Computed values

compound	symmetry	functional	result
PdRhSbSnSr	P4/nmm	r2SCAN	worst-axis ρ0λ 52.1 ×10⁻¹⁶ Ω m²
AlGePt₆	I-42m	r2SCAN	worst-axis ρ0λ 20.4 ×10⁻¹⁶ Ω m²
Ga₂HfNb	Amm2	r2SCAN	worst-axis ρ0λ 16.5 ×10⁻¹⁶ Ω m²
Ag₅Au₄Pd	P4/mmm	r2SCAN	worst-axis ρ0λ 13.9 ×10⁻¹⁶ Ω m²
Y2MnC2	Pnma	r2SCAN	worst-axis ρ0λ 147 ×10⁻¹⁶ Ω m²
CaN₆Y₃Zr₂	C2/m	r2SCAN	worst-axis ρ0λ 34.6 ×10⁻¹⁶ Ω m²
FrAm2F8	C2/m	r2SCAN	worst-axis ρ0λ 175 ×10⁻¹⁶ Ω m²; transport spin polarisation 100 %
Pd2PtZn8	C2/m	r2SCAN	worst-axis ρ0λ 13.7 ×10⁻¹⁶ Ω m²